Calculations on HfS3SeSn (space group Cm, monoclinic) (-0.8% strain applied along the [010] axis) with r²SCAN+D3(BJ) yield an E_strain of 0.668 meV per atom and an applied uniaxial stress (σ > 0 for tension) of -0.994 GPa.
Calculations on hexagonal close-packed elemental ruthenium (under +1.12% shear between [1-100] and [0001]) with EAM (force field) yield an E_strain of 1.055 meV per atom and a shear component of the stress tensor of 2.224 GPa.
With PET-MAD-S 1.6 (machine-learned potential), we obtain for Al3Ga2P8Sc3 (space group Cmm2, orthorhombic) (-1.6% isotropic strain within the (001) plane) an E_strain of 3.583 meV per atom and an average in-plane normal stress (+ tensile, − compressive) of -1.598 GPa.
With GFN1-xTB (tight binding), we obtain for Cu6Ni (space group C2/m, monoclinic) (+1.5% strain applied along the [010] axis) an E_strain of 0.481 meV per atom and an applied uniaxial stress (σ > 0 for tension) of 0.548 GPa.
Calculations on FeGa4Mn4Ni4Ru3 (space group P-43m, cubic) (+1.5% strain along [111], no Poisson relaxation) with CHGNet 0.3.0 (machine-learned potential) yield an E_strain of 1.478 meV per atom and an applied uniaxial stress (σ > 0 for tension) of 2.960 GPa.
With PET-OMAD-S (machine-learned potential), we obtain for ordered Si0.5Sn0.5 (space group P4122, tetragonal) (under +1.8% shear between [100] and [001]) an E_strain of 0.933 meV per atom and a shear component of the stress tensor of 0.608 GPa.
With r2SCAN meta-GGA, we obtain for Cd5Hg2Te7 (space group R3m, rhombohedral) (+1.5% isotropic strain within the (0001) plane) an E_strain of 3.251 meV per atom and an average in-plane normal stress (+ tensile, − compressive) of 1.050 GPa.
With r²SCAN+SOC, we obtain for AlCu2Sr2 (space group R-3m, rhombohedral) (-2.4% isotropic strain within the (0001) plane) (remark: doubtful) an E_strain of 12.91 meV per atom.